Computed values

hexagonal CMnTa2 [#194], double counting: fixed, bands: r2scan, kelvin: 600 | r²SCAN+DMFT at 600 K with a fixed double counting | smaller of the magnetic-ion shares of the valence and conduction band edge states in DMFT, taken as 0 when no gap exists or a wide band sets it: 0.00 %
rhombohedral Hf<sub>4</sub>Nb<sub>2</sub>Mn<sub>7</sub> [R-3m], double counting: fixed, bands: r2scan, kelvin: 600 | r²SCAN+DMFT at 600 K with a fixed double counting | smaller of the magnetic-ion shares of the valence and conduction band edge states in DMFT, taken as 0 when no gap exists or a wide band sets it: 0.00 %
hexagonal Mn<sub>2</sub>ZnC [P6<sub>3</sub>/mmc], double counting: fixed, bands: pbesol, kelvin: 600 | PBEsol+DMFT at 600 K with a fixed double counting | smaller of the magnetic-ion shares of the valence and conduction band edge states in DMFT, taken as 0 when no gap exists or a wide band sets it: 0.00 %
rhombohedral CoNi<sub>2</sub>Cu<sub>2</sub> [R-3m] | PBEsol+DMFT at 600 K with a fixed double counting | smaller of the magnetic-ion shares of the valence and conduction band edge states in DMFT, taken as 0 when no gap exists or a wide band sets it: 0.00 %
Fe3Si [Pm-3n] | PBEsol+DMFT at 600 K with a fixed double counting | smaller of the magnetic-ion shares of the valence and conduction band edge states in DMFT, taken as 0 when no gap exists or a wide band sets it: 0.00 %
tetragonal LiZn<sub>3</sub>Ti<sub>2</sub>V<sub>2</sub>N<sub>8</sub> [P-4], double counting: fixed, bands: pbesol, kelvin: 600 | PBEsol+DMFT at 600 K with a fixed double counting | smaller of the magnetic-ion shares of the valence and conduction band edge states in DMFT, taken as 0 when no gap exists or a wide band sets it: 0.00 %
tetragonal V<sub>3</sub>O<sub>4</sub> [I4<sub>1</sub>md], double counting: following, kelvin: 600 | PBEsol+DMFT at 600 K | smaller of the magnetic-ion shares of the valence and conduction band edge states in DMFT, taken as 0 when no gap exists or a wide band sets it: 0.00 %
Mn3Fe2SiC [Fd-3m], j: 0.68, double counting: fixed, bands: r2scan, kelvin: 600 | r²SCAN+DMFT at 600 K with J = 0.68 eV and a fixed double counting | smaller of the magnetic-ion shares of the valence and conduction band edge states in DMFT, taken as 0 when no gap exists or a wide band sets it: 0.00 %
NiPd3Se [P21], double counting: fixed, bands: pbesol, kelvin: 600 | PBEsol+DMFT at 600 K with a fixed double counting | smaller of the magnetic-ion shares of the valence and conduction band edge states in DMFT, taken as 0 when no gap exists or a wide band sets it: 0.00 %
rhombohedral Zr<sub>2</sub>TaFe<sub>6</sub> [R-3m] | r²SCAN+DMFT at 600 K with a fixed double counting | smaller of the magnetic-ion shares of the valence and conduction band edge states in DMFT, taken as 0 when no gap exists or a wide band sets it: 0.00 %
orthorhombic V<sub>2</sub>Cr<sub>4</sub>Ga<sub>3</sub>N<sub>3</sub> [Cmcm], double counting: following, bands: r2scan, kelvin: 600 | r²SCAN+DMFT at 600 K | smaller of the magnetic-ion shares of the valence and conduction band edge states in DMFT, taken as 0 when no gap exists or a wide band sets it: 0.00 %
Nb3V2N6 [P63/mcm] | PBEsol+DMFT at 600 K with a fixed double counting | smaller of the magnetic-ion shares of the valence and conduction band edge states in DMFT, taken as 0 when no gap exists or a wide band sets it: 0.00 %
orthorhombic VPdGe [Pnma], double counting: fixed, bands: r2scan, kelvin: 600 | r²SCAN+DMFT at 600 K with a fixed double counting | smaller of the magnetic-ion shares of the valence and conduction band edge states in DMFT, taken as 0 when no gap exists or a wide band sets it: 0.00 %
tetragonal TiVN<sub>2</sub> [I4<sub>1</sub>/amd], j: 0.3, double counting: fixed, bands: pbesol, kelvin: 600 | PBEsol+DMFT at 600 K with J = 0.3 eV and a fixed double counting | smaller of the magnetic-ion shares of the valence and conduction band edge states in DMFT, taken as 0 when no gap exists or a wide band sets it: 0.00 %
orthorhombic CaFe<sub>2</sub>N<sub>3</sub> [Cmc2<sub>1</sub>], double counting: fixed, bands: pbesol, kelvin: 600 | PBEsol+DMFT at 600 K with a fixed double counting | smaller of the magnetic-ion shares of the valence and conduction band edge states in DMFT, taken as 0 when no gap exists or a wide band sets it: 0.00 %
FeGa [Pm-3m], double counting: fixed, bands: r2scan, kelvin: 600 | r²SCAN+DMFT at 600 K with a fixed double counting | smaller of the magnetic-ion shares of the valence and conduction band edge states in DMFT, taken as 0 when no gap exists or a wide band sets it: 0.00 %